Computed values

[DFT (r2SCAN)] 4H-SiC in P63mc, Si on C's site next to Ti on Si's site, in its lowest form at each charge (remark: not checked against measurements): acceptor level (0/-1) above E_v = 2.55 eV, pressure coefficient of the energy separation from the VBM up to the (0/-1) level = 7 meV/GPa, linear pressure coefficient of E_CBM − ε(0/-1) = -5 meV/GPa
[HSE06-D3(BJ)//r²SCAN+rVV10 with a CCSD(T) cluster correction] diamond(100)-(2×1), with one H on each dimer atom, etch step (*C)2(*CH)CH + I(g) → (*C)2(*CH)C• + HI(g) (I• taking H), 1.01 nm² cell (remark: this method missed its lab check on barriers; no saddle was found; semilocal DFT tends to lower or remove radicals' barriers; the gas has taken charge in one state, which semilocal DFT tends to put too low): activation barrier relative to the adsorbed state = 1.76 eV